Simulation summary

triclinic CuNi9O10 (P-1)
functional: r²SCAN+U+rVV10
site magnetic moment (max.): 1.65 Bohr magnetons
μ_0M: 0.06 T

orthorhombic TiCrB4 (Immm)
functional: r²SCAN
mass per unit volume: 4.85 g/cm3
energy relative to competing phases: 23 meV atom⁻¹
cohesive energy per atom: 6.18 eV atom⁻¹
density of states at the Fermi level: 0.19 per eV per atom

rhombohedral Fe3Co4Al (R-3m)
functional: r²SCAN
site magnetic moment (max.): 3.07 Bohr magnetons
μ_0M: 1.91 T
magnitude of the spin polarization at the Fermi level: 89 %
energy advantage of parallel spin alignment over the best alternative arrangement: 101 meV per magnetic atom

monoclinic SrB2O3(OH)2 (P21)
functional: r²SCAN+rVV10
mass per unit volume: 3.64 g/cm3
energy relative to competing phases: 49 meV atom⁻¹
cohesive energy per atom: 5.72 eV atom⁻¹

V2MoO8 (C2/m)
functional: HSE
computed band-gap energy: 0.83 eV

ZnV3O7 (Pnma)
functional: r²SCAN+U
V/N: 12.2 Å³/atom

monoclinic Mg3Ta2N4 (P21/m)
functional: r²SCAN
V/N: 11.6 Å³/atom

Ce3EuErN5 (C2/m)
functional: r²SCAN
formation energy: -1.68 eV atom⁻¹